DFT results

PBE gives BaCaF4 (R-3m) (+1.5% biaxial strain in the (11-20) plane) (remark: doubtful) a harmonic average of the effective mass of holes over crystal directions of 3.639 m0.
MACE-MPA-0 (machine-learned potential) predicts that LiMgAuSn (F-43m) has a G_Hill of 12.87 GPa, a Hill Young's modulus EH of 36.08 GPa, an elastic constant C11 of 63.20 GPa, an elastic constant C12 of 60.35 GPa, an elastic constant C44 of 36.35 GPa and a Poisson's ratio (Hill) of 0.402.
PBE gives In4Al2P3Sb3 (Cm) (+3.6% uniaxial strain along [100]) a mean atomic volume of 29.3 A^3/atom.
PBE gives intermetallic Cu2FeSn (Amm2) (at 4 GPa) a net spin moment of 0.55 μB/atom.
PET-OMAD-S (machine-learned potential) predicts that the yttrium scandium aluminum nitride YSc2Al3N6 (P3m1) has a G_Hill of 143.9 GPa, a Hill Young's modulus EH of 351.9 GPa, an elastic constant C11 of 427.0 GPa, an elastic constant C12 of 130.5 GPa, an elastic constant C13 of 75.40 GPa and an elastic constant C33 of 486.1 GPa.
PBEsol gives the zirconium titanium silicide ZrTiSi2 (P21/m) (-4.5% biaxial strain in the (100) plane) a lattice parameter a of 5.274 Å, a unit cell dimension b of 3.531 Å, a length of lattice vector c of 6.432 Å, a mass per unit volume of 5.416 g/cm3, a mean nearest-neighbor separation of 2.465 Å and a minimum first-shell distance around Si of 2.361 Å.
MACE-MPA-0 (machine-learned potential) predicts that MoNi3Ge2Si2 (Pm) (remark: without LO-TO splitting) has a highest optical phonon frequency at Γ of 356 cm⁻¹.
Measurements on HgBr (I4/mmm) find a formation enthalpy of -49.42 kcal/mol for Hg2Br2 (298 K). rSCAN predicts that mercurous bromide (I4/mmm) (remark: doubtful: it includes the strain energy of another functional's geometry) has a formation energy per atom of -0.59 eV atom⁻¹.